Simulation summary

CF3CO* on N-precovered Ir(111), 3.9 N nm⁻², 1.03 nm² cell by rev-vdW-DF2 -> shortest O-Ir distance (adsorbate O, surface Ir) 2.17 Å, shortest C-Ir distance (adsorbate C, surface Ir) 1.97 Å, adsorbate O–C bond length 1.26 Å, adsorbate C–C bond length 1.55 Å, longest C–F bond in the adsorbed species 1.35 Å